With HSE06, we obtain for the Nb_Hf–S_O complex in baddeleyite-type HfO₂ (energetically preferred configuration in each charge state) (remark: the supercell may bias an open shell's anisotropy; not checked against measurements) a lowest eigenvalue of the elastic dipole tensor in charge state -1, with the Fermi level at the VBM (positive for lattice expansion) of -2.8 eV, a middle principal elastic dipole moment at charge -1, Fermi level at VBM (sign convention: positive expands the crystal) of 9.1 eV and a P_max(q = -1, EF = E_VBM), largest eigenvalue of the elastic dipole tensor (positive = expansion) of 21.7 eV.